DFT results

We ran transition-state theory on PBEsol with r2SCAN+rVV10's prefactor on a single In adatom on Au(111) (remark: the same calculation in r2SCAN+rVV10 missed its lab check on barriers; the prefactor is assumed, and may be tenfold off) and found that its per-path rate constant for adatom exchange with a surface atom at 25 °C is 0.035 s⁻¹, its per-path rate constant for adatom exchange with a surface atom at 100 °C is 18 s⁻¹, its per-path rate constant for adatom exchange with a surface atom at 250 °C is 22000 s⁻¹ and its per-path rate constant for adatom exchange with a surface atom at 400 °C is 1.1e+06 s⁻¹. We ran transition-state theory on PBEsol with r2SCAN+rVV10's prefactor on Re_1 on Cu(100) (remark: the same calculation in r2SCAN+rVV10 missed its lab check on barriers; functionals disagree on its spin; the prefactor is assumed, and may be tenfold off) and found that its per-path rate constant for adatom exchange with a surface atom at 25 °C is 2700 s⁻¹, its per-path rate constant for adatom exchange with a surface atom at 100 °C is 170000 s⁻¹, its per-path rate constant for adatom exchange with a surface atom at 250 °C is 1.9e+07 s⁻¹ and its per-path rate constant for adatom exchange with a surface atom at 400 °C is 2.6e+08 s⁻¹. We ran transition-state theory on r2SCAN+rVV10 on a single Ta atom adsorbed on the Al(111) surface at a biaxial tensile strain of 3% (remark: not checked against measurements; the prefactor is assumed, and may be tenfold off; only a scale, as the barrier is under 3 kT) and found that its per-path rate constant for adatom exchange with a surface atom at 400 °C is 1e+12 s⁻¹. When Si_1 on Ir(100) is calculated with transition-state theory on RPBE with r2SCAN+rVV10's prefactor (remark: the same calculation in r2SCAN+rVV10 missed its lab check on barriers; the prefactor is assumed, and may be tenfold off), the per-path rate constant for adatom exchange with a surface atom at 25 °C is 9.9e-06 s⁻¹, the per-path rate constant for adatom exchange with a surface atom at 100 °C is 0.040 s⁻¹, the per-path rate constant for adatom exchange with a surface atom at 250 °C is 510 s⁻¹ and the per-path rate constant for adatom exchange with a surface atom at 400 °C is 98000 s⁻¹. We ran transition-state theory on RPBE with r2SCAN+rVV10's prefactor on a single Ta adatom on W(100) (remark: the same calculation in r2SCAN+rVV10 missed its lab check on barriers; the prefactor is assumed, and may be tenfold off) and found that its per-path rate constant for adatom exchange with a surface atom at 25 °C is 1.1e-23 s⁻¹, its per-path rate constant for adatom exchange with a surface atom at 100 °C is 1.4e-16 s⁻¹, its per-path rate constant for adatom exchange with a surface atom at 250 °C is 1.9e-08 s⁻¹ and its per-path rate constant for adatom exchange with a surface atom at 400 °C is 0.00058 s⁻¹. When Ti_1 on Pd(100) is calculated with transition-state theory on r2SCAN+rVV10 with PBEsol's prefactor (remark: this method missed its lab check on barriers; the adatom is metastable, as it's lower once it enters or rearranges the surface; the slab's magnetism may be an artefact; the prefactor is assumed, and may be tenfold off), the per-path rate constant for adatom exchange with a surface atom at 25 °C is 1.2e+06 s⁻¹, the per-path rate constant for adatom exchange with a surface atom at 100 °C is 2.5e+07 s⁻¹, the per-path rate constant for adatom exchange with a surface atom at 250 °C is 7.6e+08 s⁻¹ and the per-path rate constant for adatom exchange with a surface atom at 400 °C is 5.1e+09 s⁻¹. We ran transition-state theory on r2SCAN+rVV10 with RPBE's prefactor on Ni_1 on Fe(100) (remark: this method missed its lab check on barriers; the prefactor is assumed, and may be tenfold off) and found that its per-path rate constant for adatom exchange with a surface atom at 25 °C is 0.00044 s⁻¹, its per-path rate constant for adatom exchange with a surface atom at 100 °C is 0.67 s⁻¹, its per-path rate constant for adatom exchange with a surface atom at 250 °C is 2900 s⁻¹ and its per-path rate constant for adatom exchange with a surface atom at 400 °C is 290000 s⁻¹. When Al_1 on Pt(100) is calculated with transition-state theory on PBEsol with r2SCAN+rVV10's prefactor (remark: the same calculation in r2SCAN+rVV10 missed its lab check on barriers; the prefactor is assumed, and may be tenfold off), the per-path rate constant for adatom exchange with a surface atom at 25 °C is 160 s⁻¹, the per-path rate constant for adatom exchange with a surface atom at 100 °C is 23000 s⁻¹, the per-path rate constant for adatom exchange with a surface atom at 250 °C is 6.5e+06 s⁻¹ and the per-path rate constant for adatom exchange with a surface atom at 400 °C is 1.5e+08 s⁻¹. We ran transition-state theory on PBEsol with r2SCAN+rVV10's prefactor on a single Cu adatom on Mo(211) (remark: the same calculation in r2SCAN+rVV10 missed its lab check on barriers; the prefactor is assumed, and may be tenfold off) and found that its per-path rate constant for adatom exchange with a surface atom at 25 °C is 2.5e-16 s⁻¹, its per-path rate constant for adatom exchange with a surface atom at 100 °C is 1.1e-10 s⁻¹, its per-path rate constant for adatom exchange with a surface atom at 250 °C is 0.00027 s⁻¹ and its per-path rate constant for adatom exchange with a surface atom at 400 °C is 0.97 s⁻¹. We ran transition-state theory on RPBE with PBEsol's prefactor on Pt_1 on Ru(10-10) (remark: the same calculation in r2SCAN+rVV10 missed its lab check on barriers; the slab's magnetism may be an artefact; the prefactor is assumed, and may be tenfold off) and found that its per-path rate constant for adatom exchange with a surface atom at 25 °C is 4.9e-19 s⁻¹, its per-path rate constant for adatom exchange with a surface atom at 100 °C is 9.1e-13 s⁻¹, its per-path rate constant for adatom exchange with a surface atom at 250 °C is 1.3e-05 s⁻¹ and its per-path rate constant for adatom exchange with a surface atom at 400 °C is 0.12 s⁻¹. We ran transition-state theory on PBEsol on a lone Co adatom on a coherently strained 2 ML Co overlayer on Rh(111) (remark: not checked against measurements; a lower route may have been missed; it's partly embedded in the top layer; the added element's arrangement is assumed; the prefactor is assumed, and may be tenfold off) and found that its per-path rate constant for adatom exchange with a surface atom at 25 °C is 160000 s⁻¹, its per-path rate constant for adatom exchange with a surface atom at 100 °C is 5.4e+06 s⁻¹, its per-path rate constant for adatom exchange with a surface atom at 250 °C is 3e+08 s⁻¹ and its per-path rate constant for adatom exchange with a surface atom at 400 °C is 2.8e+09 s⁻¹. We ran transition-state theory on RPBE with r2SCAN+rVV10's prefactor on a single Ta adatom on Mg(0001) (remark: the same calculation in r2SCAN+rVV10 missed its lab check on barriers; the prefactor is assumed, and may be tenfold off) and found that its per-path rate constant for adatom exchange with a surface atom at 25 °C is 5000 s⁻¹, its per-path rate constant for adatom exchange with a surface atom at 100 °C is 250000 s⁻¹, its per-path rate constant for adatom exchange with a surface atom at 250 °C is 2.1e+07 s⁻¹ and its per-path rate constant for adatom exchange with a surface atom at 400 °C is 2.4e+08 s⁻¹. When Si_1 on Ag(100) is calculated with transition-state theory on r2SCAN+rVV10 (remark: this method missed its lab check on barriers; the prefactor is assumed, and may be tenfold off), the per-path rate constant for adatom exchange with a surface atom at 25 °C is 160000 s⁻¹, the per-path rate constant for adatom exchange with a surface atom at 100 °C is 5.2e+06 s⁻¹, the per-path rate constant for adatom exchange with a surface atom at 250 °C is 2.8e+08 s⁻¹ and the per-path rate constant for adatom exchange with a surface atom at 400 °C is 2.5e+09 s⁻¹.